{"formula": "the transition state of the gas-phase ligand exchange TiI4 + GeH4 → TiHI3 + GeH3I", "case": "singlet path", "xc": "ωB97X-D3(BJ)", "d(Ti–I) of the breaking bond [angstrom]": 2.68, "MBO of the breaking Ti–I bond": 0.84, "d(Ge–H) of the breaking bond [angstrom]": 1.77, "MBO of the breaking Ge–H bond": 0.37, "Ti···H separation in the nascent bond [angstrom]": 1.73, "BO_Mayer(Ti–H) of the forming bond": 0.52}